DFT results

Q: What does r²SCAN+rVV10 give for monoclinic RbAcSiSe₄ (space group P2₁/m, no. 11)?
A: The formation energy from the elements is -1.53 eV per atom.

Task: estimate the r²SCAN with independent particles and HSE06's gap, at long wavelengths result for β-YSF.
Answer: static birefringence Δn (IPA) 0.074 and static refractive index in the independent-particle approximation 2.08